{"formula": "unsupported ultrathin film of alpha-phase Ga2O3 (corundum, R-3c) consisting of 7 cation layers parallel to (11-20)", "case": "indexed on a 5.0 × 5.0 × 13.4 Å cell, bare", "xc": "r²SCAN on r²SCAN+rVV10 geometries", "remark": "not checked against measurements", "surface energy (mean of both faces) [J/m^2]": 1.63, "energy relative to the bulk β (C2/m) phase [meV per cation]": 309.6, "energy of the crystal that it was cut from relative to the bulk β (C2/m) phase [meV per cation]": 28.6, "magnitude of the vacuum-level step across the film [eV]": 0.00}
{"formula": "otherwise hydrogen-covered (0001) face of 4H-SiC with bilayer steps", "case": "reaction SiH2(g) + CH3* → CH2(SiH3)* (insertion in a surface bond) at a surface C atom at a step's edge, a neighbouring C bears H, 2.62 nm² cell", "xc": "ωB97M-V//r²SCAN+rVV10", "remark": "not checked against measurements", "energy barrier measured from the adsorbed state [eV]": 1.38, "barrier for the reverse reaction [eV]": 3.00}
{"formula": "pristine Ru(0001)", "case": "reaction Ru(EtCp)(dmpd) → C14H19Ru* + H* (by C-H scission; Ru(EtCp)(dmpd) = (2,4-dimethylpentadienyl)(ethylcyclopentadienyl)ruthenium), 1.01 nm² cell", "xc": "rev-vdW-DF2//r²SCAN+rVV10", "remark": "r2SCAN+rVV10 missed its lab check on barriers; a lower path may exist; crowded by its periodic images; the adsorbed molecule has a nearly broken bond", "reaction barrier from the adsorbed state [eV]": 1.54}
{"formula": "tetragonal (P42/nmc) Hf0.5Zr0.5O2 with Ba on 6.25% of the cation sites and compensating vacancies on 3.12% of the O sites", "case": "clamped to the polar phase's (001) plane at -2% biaxial strain, in its own lowest orientation, one quasi-random Hf15Zr15Ba2O62 cell", "xc": "r2SCAN", "remark": "the same calculation in r2SCAN+rVV10 missed its lab check; the tetragonal cell is distorted, and is tetragonal only on average", "one third of the trace of the static dielectric tensor at fixed strain": 27.3, "out-of-plane static k value at fixed strain (4-fold axis perpendicular to the film plane)": 23.5, "minimum principal value of the static relative permittivity tensor at fixed strain": 23.0, "intermediate principal static dielectric constant (strain-clamped)": 28.3, "highest principal component of the static clamped-strain permittivity": 30.5}
{"formula": "an isolated pair of neutral Na and Ru atoms", "case": "lowest electronic state found, relative to the separate atoms", "xc": "scalar-relativistic CCSD(T)", "remark": "not checked against measurements", "E_int at R = 0.6 Å [eV]": 524.9, "E_int at R = 0.7 Å [eV]": 311.5, "E_int at R = 0.8 Å [eV]": 195.7, "E_int at R = 0.9 Å [eV]": 127.5, "E_int at R = 1 Å [eV]": 82.63, "E_int at R = 1.1 Å [eV]": 53.52}
{"formula": "H_i in a-In-Zn-O (In:Zn = 1:1)", "xc": "HSE06", "remark": "a learned potential made the glass; probably too shallow; leaves out levels buried in the valence band; some of its traps are shallow in r2SCAN, and may ionise in a larger cell", "site-to-site standard deviation of the filled Kohn-Sham H level, q = -1 [eV]": 0.19}
{"formula": "bare a-HfO2 slab", "case": "ligand transfer O* + COCl2 → O-COCl* + Cl*, which hands Cl to a top Hf atom (originally bonded to 5 O), 1.19 nm² cell", "xc": "ωB97M-V//r²SCAN+rVV10", "remark": "not checked against measurements; one patch of a glass that a learned potential made", "energy barrier from the adsorbed state [eV]": 0.54, "energy of the TS referenced to the separated reactants [eV]": -0.61, "reverse activation barrier, E_a,rev [eV]": 2.77}
{"formula": "electron-attachment-induced fragmentation of vapor-phase CHCl2I into CCl2I⁻ and neutral H", "xc": "ωB97M-V//ωB97X-D3(BJ)", "remark": "not checked against measurements", "minimum energy thermochemically required for the reaction at 0 K [eV]": 1.77}
{"formula": "H-occupied O vacancy in amorphous In-Ga oxide with In:Ga = 1:2", "case": "mean over sites, Fermi level at the conduction band minimum, against ½O2 and ½H2", "xc": "r2SCAN", "remark": "a learned potential made the glass; not checked against measurements", "energy of formation for charge state +1 [eV]": 3.39}
{"formula": "a-In–Ga–Zn–O with cation ratio In:Ga:Zn = 1:4:1", "case": "O atom (bonded to 1 In and 2 Ga; 2.69 Å from the defect) at an O vacancy holding one H (charge +1; as H on metal; the missing O was bonded to 1 In and 2 Ga; nearest metals Ga at 1.7 Å, Ga at 1.9 Å, In at 2.2 Å, Ga at 3.4 Å and In at 3.4 Å)", "xc": "LAK on r²SCAN geometries", "remark": "such values missed their lab check; a learned potential made the glass", "¹⁷O C_Q [MHz]": 4.43}
{"formula": "ZrO2 (polar orthorhombic, No. 29) doped with Sc and Nb on 3.12% and 3.12% of the cation sites respectively", "case": "stress-free, one quasi-random Zr30ScNbO64 cell, single domain, axis 1 the long one and 3 along the polarization as counted from fluorite", "xc": "r2SCAN", "remark": "not checked against measurements", "piezoelectric modulus d33 [pm/V]": -1.8, "piezoelectric modulus d31 [pm/V]": -4.6, "piezoelectric modulus d32 [pm/V]": -3.0, "piezoelectric modulus d15 [pm/V]": -4.2, "piezoelectric modulus d24 [pm/V]": 8.8, "film piezoelectric modulus d33,f under substrate clamping, along c [pm/V]": -3.99}
{"formula": "bare anatase TiO2(101)", "case": "N atom (in C6H18HfN3; bonded to 2 C and Hf) of the adsorbed product of the step Hf(NMe2)4 → Hf(NMe2)3* + NMe2*, coverage 0.86 per nm²", "xc": "HSE06 ΔSCF on r²SCAN+rVV10 geometries", "remark": "its lab check passed, but had no case like this; the product may have lower forms", "N 1s binding energy (referenced to the vacuum level of the adsorbate-free surface, calibrated to one measured line) [eV]": 403.32}
{"formula": "gaseous TiMeF", "case": "name: fluoro(methyl)titanium", "xc": "CCSD(T)//ωB97X-D3(BJ)", "remark": "not checked against measurements; spin-contaminated", "vertical electron affinity EA_v [eV]": 0.79, "adiabatic electron affinity E_ea [eV]": 0.82, "anion VDE [eV]": 0.84}
{"formula": "gaseous MoF", "case": "name: molybdenum monofluoride", "xc": "ωB97M-V//ωB97X-D3(BJ)", "remark": "a ground state's spin is unsure", "change in anion energy upon geometry optimization from the neutral structure [eV]": -0.02}
{"formula": "the gas-phase dissociative ionization e⁻ + GeCp(OH) → GeCp + OH⁺ + 2 e⁻", "xc": "B2GP-PLYP-D3(BJ)//ωB97X-D3(BJ)", "remark": "not checked against measurements", "minimum energy thermochemically required for the reaction at 0 K [eV]": 17.26}
{"formula": "two-atom system of uncharged Ar and Rb in free space", "case": "lowest electronic state found, relative to the separate atoms", "xc": "scalar-relativistic LDA", "remark": "not checked against measurements", "E_int at R = 1.8 Å [eV]": 9.594, "E_int at R = 2 Å [eV]": 4.811, "E_int at R = 2.2 Å [eV]": 2.319, "E_int at R = 2.4 Å [eV]": 1.069, "E_int at R = 2.6 Å [eV]": 0.464, "E_int at R = 2.8 Å [eV]": 0.184}